formula  space group  system  theory  remark  result
gas-phase reaction Cu(acac)(C2H4) → Cu(acac) + C2H4  -  acac: acetylacetonato  ωB97M(2)//PBE0-D3(BJ)  this method missed its lab check  bond-breaking enthalpy at 298 K 171.6 kJ mol⁻¹
initially bare monoclinic ZrO2(-111), after adsorbing 6.8 HCl per nm²  -  1.33 nm² cell  RPBE//r²SCAN+rVV10  a rebuilt layer, which a real surface needn't reach  vacuum-level shift ΔE_vac from the unmodified surface, with the slab-interior potential as reference 1.62 eV
the aqueous cleavage of the Si-O bond of SiF3-OAs(OH)2 (a cluster model of arsenic-doped oxide) by water (helped by H3PO4)  -  3 further explicit waters, etchant at 1 mol/L, associative path  ωB97M-V/C-PCM//B3LYP-D4  this method missed its lab check; the change with temperature is unreliable  log10 of the Eyring rate constant per bond (s⁻¹) at 80 °C and 1 M etchant 3.7; log10 of the Eyring rate constant per bond (s⁻¹) at 160 °C and 1 M etchant 3.2
gas-phase reaction SBr2 → SBr + Br  -  -  ωB97M(2)//PBE0-D3(BJ)  not checked against measurements  bond-breaking enthalpy at 298 K 201.6 kJ mol⁻¹
amorphous ternary oxide containing indium and zinc in a mole ratio of 1 to 2  -  O atom (bonded to 2 In and 2 Zn; 2.45 Å from the defect) at interstitial H (charge +1; as a hydroxyl; nearest metals Zn at 2.5 Å, Zn at 2.6 Å, In at 2.6 Å, In at 2.6 Å and Zn at 2.8 Å)  HSE06 on r²SCAN geometries  such values missed their lab check; a learned potential made the glass; the sign means little, as η is near 1  ¹⁷O quadrupole coupling constant (C_Q) -2.14 MHz
Cu3Au  Pm-3m, no. 221  slip by 1/2[1-10] on the (111) plane, 2.09 Å between the planes across the cut, 3% out-of-plane compressive strain, constant-stress enthalpy including the work done against the normal load  LDA on r²SCAN geometries  not checked against measurements  unstable stacking fault energy γ_usf with in-plane relaxation also allowed 405 mJ/m²
wurtzite AlN  P63mc  Zn migration by the interstitial mechanism, path: the lowest for long-range travel within one plane, charge 0  hybrid DFT (HSE06)  a rival form or path lies close; not checked against measurements  lowest eigenvalue of the saddle-point elastic dipole tensor relative to the orientation-averaged ground state (positive for lattice expansion) -1.3 eV; intermediate principal value of the saddle-point elastic dipole tensor relative to the orientation-averaged ground state (positive = expansive) 1.7 eV; largest eigenvalue of ΔPij = Pij(saddle) − ⟨Pij(ground state)⟩ averaged over orientations (positive for lattice expansion) 5.1 eV
reaction 3 Rh(CH2CHCH2)(CO)2(g) + 2 Si2H6(g) → Rh3Si4(s) + 3 CH3CHCH2(g) + 6 CO(g) + 9/2 H2(g)  -  -  ωB97M-V with measured sublimation enthalpies and rev-vdW-DF2's formation energy of the solid  this method missed its lab check  change in enthalpy on reaction, ΔH, at 298 K -7.26 eV